Calculated properties

Fr₂LuAgI₃Br₃ [Fmm2, #42] | HSE (remark: doubtful: it includes the strain energy of another functional's geometry) | enthalpy of mixing ΔH_mix from the Fm3̄m end members Fr₂LuAgBr₆ and Fr₂LuAgI₆ 5.349 meV atom⁻¹
Fr₂LuAgI₂Br₄ [I4/mmm, #139] | GGA-PBEsol (remark: doubtful: the cell and its end members may not have kept one structure) | enthalpy of mixing ΔH_mix from the Fm3̄m end members Fr₂LuAgBr₆ and Fr₂LuAgI₆ 5.485 meV atom⁻¹